Simulation summary

Formula  Space group  Case  Functional  Remark  Fermi contact hyperfine constant of ⁷⁵As [MHz]  ⁷⁵As anisotropic hyperfine constant b (A∥ = a + 2b) [MHz]
zinc-blende gallium monoarsenide  -  O-on-As substitution, charge 0, spin 1/2, about C3v symmetry, nucleus: As with 4 Ga at 2.45 to 2.48 Å, 8.33 Å from the atom with the most spin, mean of 6 alike  r2SCAN on HSE06 geometries  this charge is never the stable one; the isotropic part lacks core polarization; in a test radical the isotropic part was over 25% off the all-electron value  7.89  0.77
m-hafnium(IV) oxide  -  As-on-O substitution, charge +2, spin 1/2, on the O site with 3 Hf at a mean 2.08 Å, about C1 symmetry, nucleus: As with 1 O at 1.91 Å and 3 Hf at 2.56 to 2.83 Å, part of the defect and with the most spin  r2SCAN on HSE06 geometries  this charge is never the stable one; the isotropic part lacks core polarization; in a test radical the isotropic part was over 25% off the all-electron value  190  210
diamond cubic Si  Fd-3m  As on Si's site next to Zn on Si's site, charge +1, spin 1, about C3v symmetry, nucleus: As with 3 Si at 2.39 Å and 1 Zn at 2.44 Å, part of the defect, 2.44 Å from the atom with the most spin  r2SCAN on HSE06 geometries  the ground state is unsure; probably depends on the cell's size; rough, as it's sensitive to the k-mesh; the isotropic part lacks core polarization; in a test radical the isotropic part was over 25% off the all-electron value  -9.20  -1.58
β-gallium sesquioxide  -  As-on-O substitution, charge +2, spin 1/2, on the O site with 3 Ga at a mean 1.91 Å, about C1 symmetry, nucleus: As with 1 O at 1.83 Å and 2 Ga at 2.31 to 2.48 Å, part of the defect and with the most spin  HSE  this charge is never the stable one; the isotropic part lacks core polarization; in a test radical the isotropic part was over 25% off the all-electron value  59.5  240
α-quartz silicon(IV) oxide  P3221  pair made of an As-on-Si substitution and an As-on-Si substitution, charge +1, spin 1/2, about C1 symmetry, nucleus: As with 4 O at 1.68 Å, part of the defect, 3.15 Å from the atom with the most spin  DD-PBE0 on HSE06 geometries  this charge is never the stable one; the isotropic part lacks core polarization  -29.8  4.27
4H-carborundum  -  pair made of an As-on-Si substitution and a vacant Si site, 4H polytype, charge -2, spin 1/2, on the quasi-cubic site of Si and the quasi-cubic site of Si, about C1 symmetry, nucleus: As with 4 C at 1.81 to 1.96 Å, part of the defect, 4.87 Å from the atom with the most spin  DD-PBE0 on HSE06 geometries  the isotropic part lacks core polarization  3.28  0.73
cubic diamond (carbon)  -  pair made of As at a substitutional site and a C vacancy, charge +1, spin 1, about D3d symmetry, nucleus: As with 6 C at 2.02 Å, part of the defect, 2.02 Å from the atom with the most spin  PBEsol on HSE06 geometries  the isotropic part lacks core polarization; in a test radical the isotropic part was over 25% off the all-electron value  -95.3  2.04
wurtzite AlN  P63mc  As on N's site, charge +3, spin 1/2, about C1 symmetry, nucleus: As with 1 N at 1.97 Å and 4 Al at 2.28 to 2.53 Å, part of the defect and with the most spin  r2SCAN on HSE06 geometries  the isotropic part lacks core polarization; in a test radical the isotropic part was over 25% off the all-electron value  -20.9  204
α-gallium mononitride  -  pair made of an As-on-N substitution and a vacant Ga site, charge -2, spin 1/2, about Cs symmetry, nucleus: As with 3 Ga at 2.36 to 2.37 Å, part of the defect and with the most spin  r2SCAN on HSE06 geometries  the isotropic part lacks core polarization; in a test radical the isotropic part was over 25% off the all-electron value  1810  97.6
β-trisilicon tetranitride  -  As-on-N substitution, charge -3, spin 1/2, on the N site with 3 Si at a mean 1.74 Å, about C1 symmetry, nucleus: As with 2 Si at 2.28 to 2.33 Å, part of the defect and with the most spin  r2SCAN on HSE06 geometries  this charge is never the stable one; the isotropic part lacks core polarization; in a test radical the isotropic part was over 25% off the all-electron value  -45.4  100